| Formula | Space group | Case | Theory | Remark | Result |
|---|---|---|---|---|---|
| a shorted capacitor of tetragonal (P4mm) BaTiO3 (001) between V(001) electrodes | - | 17 cation planes thick, ending in TiO2, bcc V strained to fit the film, abrupt single-domain model | r²SCAN+rVV10 | this method missed its lab check; the electrode is strained by up to 5.9%; carriers spilled into the film in r2SCAN+rVV10, so barriers and fields reflect a pinned band edge, not the interface; electrons in the film probably pin an interface's barrier; includes any change in the interface's bonding | change in the interfacial barrier E$_{C}$ − E$_{F}$ on ferroelectric switching (P away from minus toward the electrode) 0.22 eV |
| GeO$_{2}$ in the amorphous state | - | reaction Ge-O + HBr → Ge-Br + H-O of one molecule with one Ge-O bond, in the cleavage product of an individual 1.74 Å Ge–O bond chosen for a low-lying transition state, target Ge bearing 4 O, departing O shared by 2 Ge, bridging angle 131° | r²SCAN+rVV10 | a learned potential made the glass; the attacked bond doesn't fully break | internuclear distance r between the attacked germanium and the leaving oxygen 1.90 Å; distance between the attacked Ge and the Br of the molecule 2.41 Å; distance of the transferred hydrogen atom from the molecule's bromine atom 3.25 Å; interatomic distance between the departing O and the migrating H 1.03 Å |
| Ni2Si | Pnma | Ge migration by the vacancy mechanism, on Ni's site, paired with a vacancy of Ni, axes b < a < c | r²SCAN | not checked against measurements; activation energies built on it missed their lab check | migration barrier E$_{m}$ (∥ [010]) 1.18 eV; upper bound on the migration barrier for three-dimensional diffusion 1.32 eV; highest saddle-point energy for solute jumps, relative to the most stable solute–vacancy pair 1.18 eV |
| zircon-type HfSiO$_{4}$ | - | (B$_{Si}$–Ti$_{Hf}$) defect complex, charge 0, spin 1/2, about Cs symmetry, nucleus: O with 1 Si at 1.62 Å, 1 Hf at 2.09 Å and 1 Ti at 2.26 Å, 2.67 Å from the atom with the most spin, mean of 2 alike | HSE06 | a lower, rearranged state exists | isotropic hyperfine interaction with the oxygen-17 nucleus -3.86 MHz; anisotropic part b of the ¹⁷O hyperfine interaction (A∥ = a$_{iso}$ + 2b) -3.03 MHz; ¹⁷O quadrupole coupling constant 3.16 MHz; quadrupolar asymmetry parameter η$_{Q}$ 0.61; Voronoi spin population of the atom 0.015 electrons; site-projected net spin of s character (PAW sphere) 0.001 electrons |
| reaction TaHCp2* → TaH(Cp)* + (Cp)* on N-terminated ε-TaN(10-11) | - | - | optB88-vdW//rev-vdW-DF2 | the same calculation in rev-vdW-DF2 missed its lab check; an adsorbate's ring lies on the surface, and has nearly left its metal | barrier height from the adsorbed reactant to the transition state 0.50 eV |
| CH$_{3}$N(CH)CH$_{2}$ adsorbed on the Al-terminated NiAl(100) surface | - | - | r²SCAN+rVV10//rev-vdW-DF2 | the same calculation in rev-vdW-DF2 missed its lab check | formation energy w.r.t. CH$_{4}$(g) + NH$_{3}$(g) + H$_{2}$(g) 1.91 eV |
| Si3≡Si• dangling bond near the SiO$_{2}$/Si(001) interface, model 3 | - | 0.8 Å into the Si from interface 2, total charge 0, reaction: Si• + HCl → Si-Cl + H | HSE06 | one path at one site in one model; may include a change elsewhere in the stack; not checked against measurements | reaction energy ΔE$_{r}$ with non-interacting reactants and non-interacting products 1.27 eV |
| C-type Y$_{2}$O$_{3}$ | - | (Ca$_{Y}$–Ge$_{Y}$) defect complex, charge +2, spin 1, on the Y site with 6 O at a mean 2.28 Å and the Y site with 6 O at a mean 2.28 Å, about C1 symmetry, nucleus: Ca with 6 O at 2.30 to 2.68 Å, part of the defect, 2.38 Å from the atom with the most spin | PBEsol on HSE06 geometries | the isotropic part lacks core polarization | A$_{iso}$(⁴³Ca) 1.18 MHz; anisotropic ⁴³Ca hyperfine constant b (A∥ = a + 2b) -0.03 MHz |